Ba2MnS4 (space group I4/mmm)
functional: r2SCAN+rVV10
elastic constant C11: 93.3 GPa
elastic constant C12: 32.6 GPa
elastic constant C13: 34.5 GPa
elastic constant C33: 109 GPa
elastic constant C44: 18.8 GPa
elastic constant C66: 25.9 GPa

Ni7Sn3 (space group C2/m)
functional: r²SCAN
occupation n_3d per Ni atom: 8.9
nickel 3d band centre (filled states only, Fermi level at zero): -1.88 eV
occupation n_5s per Sn atom: 1.4
tin 5s band centre (filled states only, Fermi level at zero): -8.62 eV
occupation n_5p per Sn atom: 3.0
tin 5p band centre (filled states only, Fermi level at zero): -4.51 eV

Ca₂Au₃Zn (space group Pmm2, No. 25)
functional: r²SCAN
average QTAIM charge of Ca: 1.45 e
average QTAIM charge of Au: -0.97 e
average QTAIM charge of Zn: 0.01 e

Sc₃InS (space group Pm3̄m, No. 221)
functional: r²SCAN
volume-normalised absorption cross-section of a small spherical particle in water over 400–700 nm: 17 μm²/μm³
volume-normalised absorption cross-section of a small spherical particle in water over 700–1350 nm: 3.4 μm²/μm³

C₄H₂₆B₁₄N₄O₂₆ (space group P1̄, No. 2)
functional: HSE06
calculated bandgap: 7.6 eV

Rb3Tl2NpSe6 (space group C2/m)
functional: r2SCAN+rVV10
average QTAIM atomic volume of Rb: 28.5 Å³
average QTAIM atomic volume of Tl: 24.1 Å³
average QTAIM atomic volume of Np: 20.6 Å³
average QTAIM atomic volume of Se: 36.3 Å³

Li₃La₃InSi₂ (space group P6̄2m, No. 189)
functional: r²SCAN
EFG asymmetry (In): 0.00
In quadrupolar coupling magnitude: 273 MHz
highest In NQR frequency: 45.5 MHz
main component Vzz of the EFG tensor at Si: -1.47 ×10²¹ V/m²
EFG asymmetry (Si): 0.00

Li₂Pb₃Se₄ (space group C2/m, No. 12)
functional: HSE06
calculated bandgap: 1.5 eV

CeNi₂Al₅ (space group Immm, No. 71)
functional: r²SCAN
ε′(633 nm): 2.1
imaginary relative permittivity (2nk) at 633 nm: 23

NaLaNiH₆ (space group P3m1, No. 156)
functional: r²SCAN
total magnetic moment per atom: 0.0 Bohr magnetons per atom

Sr₂RuGaN (space group P4/mmm, No. 123)
functional: r²SCAN
Im ε_inter at ħω = 0.5 eV: 61
Im ε_inter at ħω = 0.75 eV: 38
Im ε_inter at ħω = 1 eV: 36
Im ε_inter at ħω = 1.25 eV: 27
Im ε_inter at ħω = 1.5 eV: 19
Im ε_inter at ħω = 2 eV: 12

Bi2OF4 (space group C2/c)
functional: r²SCAN
hole density-of-states effective mass: 6.2 m0
valence band effective density of states Nv at 300 K: 3.8e+20 cm^-3
energy separation ΔE to the next valence band: 0.27 eV